Calculated properties

Within DFT (PBEsol), calcium and tin co-doped GaN, hexagonal BN-like polymorph with planarity enforced, 25% and 25% of cation sites respectively (fully relaxed, single Ga₂₄Ca₁₂Sn₁₂N₄₈ SQS) (remark: not checked against measurements) is found to have an a lattice parameter of 3.595 Å and a lattice parameter c of 4.701 Å. the transition state in the aqueous cleavage of the Zr-O bond of Zr(OSiH3)2(OH)-OSiH3 (a cluster model of a silicate of Zr) by OH⁻ (3 further explicit waters, etchant at 1 mol/L, hydrolysis; at this point: Zr-O breaks) was studied in B3LYP-D4/C-PCM (remark: the vibrations don't confirm a saddle), where its Zr–O(leaving group) distance equals 3.402 Å and its absolute value of the imaginary frequency equals 29 cm⁻¹. An ordered monolayer of the phosphonic acid C6H7O3P (R-PO(OH)2 → RPO3H* + ½ H2, R = phenyl) on adsorbate-free Ag(111) surface (surface density 3.97 molecules per nm², 2 in each cell) was studied in BEEF-vdW on rev-vdW-DF2 geometries (remark: this kind of calculation missed its lab check; such changes were mostly too negative), where its work function shift ΔΦ on coating equals -0.46 eV. Within DD-r²SCAN, the complex formed by a F interstitial defect and a F interstitial defect in InGaZnO₄ in P2/m (cation-ordered structure, total magnetic moment 0 μB for q = 0 and 1 μB for q = -1, metastable configuration at q = 0) (remark: a lower electronic state was found; it has rearranged away from the named sites; one charge is never the lowest (negative U); from an extrapolated curve; such values missed their lab check) is found to have an energy released on relaxing charge state -1 from the equilibrium geometry of charge state 0 to its own of 6.53 eV.